Si substituting for Co at the coincidence interface of B20 CoSi(001) with TiN(001), antisite areal density 1/0.77 nm⁻², 4:9 coincidence-site supercell, twisted by 0°, with -2.4% and -2.4% strain on TiN
functional: DFT-r2SCAN
remark: not checked against measurements; an idealized interface, with no sites tried inside the TiN; r2SCAN probably overstates its magnetism; the host has moments that may be an artifact; the interface was relaxed in a higher electronic state
free-surface segregation energy from a substitutional site in bulk CoSi (negative if bound) (antisite atom on the TiN fracture surface): -1.03 eV

C-for-Si substitution at the B20 CoSi(001)‖bcc-Ta(110) coincidence interface, 1 solute per 1.15 nm², 6:15 surface unit cell match, twist angle 1°, Ta strain 2.7% and -3.2%
functional: DFT-r2SCAN
remark: not checked against measurements; an idealized interface, with no sites tried inside the Ta; r2SCAN probably overstates its magnetism; a lower structure may exist; a lower, rearranged form isn't counted; may not be fully relaxed; the host has moments that may be an artifact; the interface was relaxed in a higher electronic state; the conductor would break within itself first
free surface segregation energy, substitutional bulk CoSi reference, solute at the Ta fracture surface, negative for binding: -3.37 eV